compound & symmetry & case & functional & remark & result \\
\hline
3-atom In cluster on Ru(0001), with a full layer of H in fcc hollows & - & lowest-energy structure found, unreacted with the surface & r2SCAN+rVV10 & this method missed its lab check & cluster binding energy per atom vs. separated adatoms on the surface (positive = bound) 0.05 eV; adatom detachment energy (one atom, final state an isolated adatom) 0.12 eV; average binding energy per atom of the supported cluster, free-atom reference (positive = bound) 2.61 eV \\
isolated W⁰–Os⁰ atom pair & - & pair energy minus the sum of the isolated-atom energies, lowest state found & scalar-relativistic r2SCAN & not checked against measurements & E_int at R = 1 Å 275.4 eV \\
CaIn & Pm-3m & r2SCAN structure & LAK & the lattice has imaginary phonons at 295 K in one or more functionals & ⟨v_F⟩ 10.5 ×10⁵ m/s \\
dried amorphous SiO2, with strained, exposed Si and 1.4 free OH per nm² & - & surface Si atom (bonded to 3 O, and to O of the adsorbate; 1.1 Å below the adsorbate-free surface's top heavy atom) beside reacted CF3COOH (split into C2F3O2 (on Si) and H (on O)), coverage 0.69 per nm² & r2SCAN on r2SCAN+rVV10 geometries & one small patch, and a learned potential made the glass; the surface is metastable, as it has a lower form; other products may be lower & net Bader charge of the silicon atom in the ground state 3.22 e; Si Bader charge (core-hole state, incl. hole charge) 3.45 e \\
bare Mo(110) vs. amorphous Si3N4 (4.3 nm⁻² NH2, 4.3 nm⁻² NH) & - & initial uptake of MoCl5 after the inhibitor C6H6 (100 Pa; a full layer wherever it stays), precursor pressure of 10 Pa & transition-state theory on rev-vdW-DF2//r2SCAN+rVV10 (no better than guessing on published processes) & this method missed its lab check on sticking probabilities; first steps on ideal surfaces, not a film's selectivity; one patch of a glass that a learned potential made; the slab has a lower form; this approach missed its lab check on selectivity; uptake on Mo(110) may be too high; uptake on Si3N4 may be too high & lg of the substrate-to-substrate uptake rate ratio, Mo(110) divided by Si3N4, T = 250 °C 0.0; lg of the substrate-to-substrate uptake rate ratio, Mo(110) divided by Si3N4, T = 400 °C 0.5 \\
OH-terminated amorphous Al2O3 (7.2 OH nm⁻²) & - & surface O atom (bonded to H and Al, and to Si of the adsorbate; 0.3 Å below the adsorbate-free surface's top heavy atom) beside intact adsorbed SiH2, adsorbate coverage of 0.90 per nm² & r2SCAN+rVV10 & one small patch, and a learned potential made the glass; the surface is metastable, as it has a lower form; at best metastable, as a reacted form is lower; a bond of the surface opens & O-H bond distance 0.96 Å; O-Al bond distance 1.84 Å; oxygen–silicon bond distance to the adsorbate 1.86 Å \\
model native oxide of Mo: a-MoO3, 4.1 OH nm⁻² & - & reaction O-H* + MoO2Cl2 → O-MoO2Cl* + HCl at a full inhibitor layer of aniline (bound by aniline + OH* → C6H6N* + H2O; 2.7 per nm²), surface cell area 1.46 nm², p = 10 Pa & transition-state theory on optB88-vdW//r2SCAN+rVV10 & not checked against measurements; from a constrained structure, not a true saddle; one patch of a glass that a learned potential made; with estimated vibrations & log10 of the net turnover frequency in s⁻¹ at 250 °C, neglecting competing reactions -1.1; log10 of the net turnover frequency in s⁻¹ at 400 °C, neglecting competing reactions -1.1; log10 of the net turnover frequency in s⁻¹ at 550 °C, neglecting competing reactions -1.0 \\
In-Ga-Zn oxide (amorphous, 10:1:1 metal atomic ratio) & - & O atom (bonded to 3 In and 1 Zn; 3.29 Å from the defect) at an O vacancy (charge 0; the missing O was bonded to 3 In; nearest metals In at 1.8 Å, In at 1.8 Å, In at 3.0 Å, In at 3.2 Å and In at 3.5 Å) & DFT-r2SCAN & such values missed their lab check; a learned potential made the glass & oxygen-17 quadrupolar coupling C_Q -2.44 MHz; EFG asymmetry parameter η 0.38 \\
unsupported 2-cation-layer Hf0.5Zr0.5O2 (-111) slab cleaved from the monoclinic P21/c phase & - & ordering: alternating Hf/Zr planes, in-plane lattice: relaxed, areas: as cut, adsorbates: none & r2SCAN+rVV10 & not checked against measurements & average bond length of 2-fold coordinated O at the surface with the lower vacuum level 1.97 Å; average Bader charge Q_B of oxygen with 2 neighbouring cations at the face where the vacuum level is lower -1.21 e; average bond length of 3-fold coordinated O at the surface with the lower vacuum level 2.12 Å; average Bader charge Q_B of oxygen with 3 neighbouring cations at the face where the vacuum level is lower -1.33 e; average bond length of 4-fold coordinated O at the surface with the lower vacuum level 2.17 Å; average Bader charge Q_B of oxygen with 4 neighbouring cations at the face where the vacuum level is lower -1.35 e \\
Ir(cyclo[C(CH2)CHCHCHCH])(chd) adsorbed on Ir(211) & - & chd: 1,3-cyclohexadiene & rev-vdW-DF2 & a pose with a barely broken bond is lower; some starts fell apart, so it may be short-lived & d_min(Ir_ads-Ir_surf) 2.60 Å; shortest C–Ir bond length between adsorbate and surface 2.13 Å; d_max(Ir-C) within the adsorbate 2.17 Å; longest C-C bond length in the adsorbate 1.54 Å \\
SiO on Ru/Si-terminated RuSi(110) (CsCl prototype) & - & - & detailed balance with unit sticking on rev-vdW-DF2 & this method missed its lab check on binding energies; a pose that displaces a surface atom is lower & base-10 logarithm of the desorption rate constant in s⁻¹ at 200 °C -4.8; base-10 logarithm of the desorption rate constant in s⁻¹ at 300 °C -1.3; base-10 logarithm of the desorption rate constant in s⁻¹ at 400 °C 1.2 \\
the bcc W(110) / about 10 Å of melt-quenched W2B / bcc W(110) junction & - & the lowest in energy of 3 small samples, listed from the bottom up, close-packed rows parallel & RPBE & the same calculation in r2SCAN missed its lab check; a learned potential made the glass; the film has reacted with the leads & rigid work of separation at the weakest rigid cut 5.56 J m-2; work of separation with relaxation, at the weakest rigid cut 4.80 J m-2; rigid work of separation between the lower W and the W2B 5.57 J m-2; rigid-cut work of separation, W2B/upper W 6.05 J m-2 \\
Ir(acac)(CO)2 + SiCl4 → IrCl(CO)2 + SiCl3OC(CH3)(CHC(CH3)(O)) (ligand exchange, gas phase) & - & acac: acetylacetonate & r2SCAN-D4//ωB97X-D3(BJ) & not checked against measurements & TS enthalpy at 298 K relative to separated reactants (singlet pathway, step 1 of 2) 97.4 kJ/mol \\
gaseous RhCp(CO)(OH2) & - & name: aqua(carbonyl)(cyclopentadienyl)rhodium & ωB97M-V//ωB97X-D3(BJ) & - & E(cation, optimized) − E(cation, neutral geometry) -0.38 eV; anion relaxation energy, E(relaxed) − E(at neutral geometry), for an anion in loosely bound fragments -1.03 eV \\
freestanding Ga2O3 membrane with (100) faces and 8 cation layers, taken from the β polymorph (C2/m) & - & orientation given in the axes of a 12.2 × 3.0 × 5.8 Å cell, both faces clean & r2SCAN+rVV10 & not checked against measurements & surface stress f along the 3.04 Å cell axis (f > 0 for tension) 3.30 N/m; surface stress component perpendicular to the 3.04 Å axis (positive in tension) 1.49 N/m; magnitude of the shear component of the surface stress along the 3.04 Å axis 0.00 N/m \\
SiF3N(CH3)2 adsorbed on Si-terminated PtSi(011) (axes b < a < c) & - & - & detailed balance with unit sticking on rev-vdW-DF2 & this method missed its lab check on binding energies & base-10 logarithm of the desorption rate constant in s⁻¹ at 200 °C 10.4; base-10 logarithm of the desorption rate constant in s⁻¹ at 300 °C 11.7; base-10 logarithm of the desorption rate constant in s⁻¹ at 400 °C 12.6 \\
4H-SiC & P63mc & Cl on C's site, on the 2b site with 4 Si neighbours at a mean 1.88 Å & DD-RSH-CAM & - & transition level ε(+2/+3) measured from the VBM 1.91 eV; transition level ε(+2/+3) measured down from the CBM 1.43 eV; transition level ε(-1/0) measured from the VBM 2.94 eV; transition level ε(-1/0) measured down from the CBM 0.40 eV \\
Mo(C6H6)(CO)3(ads) on O-precovered Mo(110) with an O areal density of 11.4 × 10^14 cm⁻² & - & 1.75 nm² surface supercell & rev-vdW-DF2 & this method missed its lab check on clean surfaces; the layer rearranges into a higher form than its reference, and a lower one may exist; the layer has a lower arrangement that the search missed & binding energy to the surface (negative if bound) -1.95 eV \\
amorphous InGaZnO4 with one O atom replaced by N & - & host O site with Ga/Zn/In/In neighbours originally at 1.85/2.05/2.16/2.55 Å & HSE06 (relaxed in HSE06) & a learned potential made the glass; not checked against measurements, and a related check on crystals missed; one site in one model & transition level ε(0/+1) measured down from the CBM 0.88 eV; transition level ε(-1/0) measured down from the CBM 0.86 eV; transition level ε(-1/+1) measured from the VBM 1.53 eV; transition level ε(0/+1) measured from the VBM 1.52 eV; transition level ε(-1/0) measured from the VBM 1.54 eV \\
baddeleyite (zirconium(IV) oxide) & - & N–H complex (N_O–H_i), -1 charge state, spin-1/2, at the O site with 3 Zr neighbors at an average distance of 2.09 Å, near-C1 symmetry & r2SCAN on HSE06 geometries & this charge is never the stable one & net spin magnetization summed over all H sites 0.01 electrons; net spin magnetization summed over all N sites 0.00 electrons; net spin magnetization summed over all O sites 0.29 electrons; net spin magnetization summed over all Zr sites 0.70 electrons \\
transition state of the gas-phase ligand exchange IrCp(CO)2 + AlH3 → IrH(CO)2 + AlH2Cp & - & S = 0 pathway, step 1 of 2 & ωB97X-D3(BJ) & - & r(Al–C) for the bond made in the reaction 2.40 Å; Mayer bond order for the aluminum–carbon bond established in the course of the reaction 0.40 \\
bulk Si (Fd-3m) containing N_Si defects at a site fraction of 1.56% (7.7×10²⁰ cm⁻³) & - & periodically repeated neutral impurity with 3m point symmetry, at the pure host's r2SCAN lattice constants, SOC not included & LAK on r2SCAN geometries & not checked against measurements; another form is close in energy, and other methods may prefer it; other states lie between the host-like edges & calculated dopant-induced band-gap change ΔE_g between host-derived band edges -0.040 eV \\
bare C54-TiSi2(001) & - & surface Ti atom (bonded to 8 Si, and to C of the adsorbate; level with the adsorbate-free surface's top heavy atom) beside reacted SiHMe3 (split into C3H9Si (on Si and Ti) and H (on Si and Ti)), coverage 0.64 per nm² & r2SCAN on r2SCAN+rVV10 geometries & the thin slab distorts; the surface is metastable, as it has a lower form; other products may be lower & net Bader charge of the titanium atom in the ground state 1.27 e; Ti Bader charge (core-hole state, incl. hole charge) 0.87 e \\
SnO2 (P42/mnm) with a substitutional phosphorus concentration of 1.1×10²¹ cm⁻³ (4.17% of the tin positions) & - & periodic neutral impurities, r2SCAN lattice of the undoped host, spin-orbit coupling neglected & DFT-r2SCAN & the same calculation in HSE06 missed its lab check & calculated dopant-induced band-gap change ΔE_g between host-derived band edges -0.332 eV \\